First-principles data

Nd2GeBr2 in P-3m1 / G₀W₀@r2SCAN (remark: 4f levels left out) / calculated smallest direct gap from G₀W₀, neglecting the electron–hole interaction 0.87 eV
(CH9N6)(C2H3O2N6) in P-1 / G₀W₀@r2SCAN / calculated smallest direct gap from G₀W₀, neglecting the electron–hole interaction 6.58 eV
tellurium pentoxide (Te2O5) in P21 / G₀W₀@r2SCAN / calculated smallest direct gap from G₀W₀, neglecting the electron–hole interaction 4.17 eV
BaTeS3 in Pnma / G₀W₀@r2SCAN / calculated smallest direct gap from G₀W₀, neglecting the electron–hole interaction 3.35 eV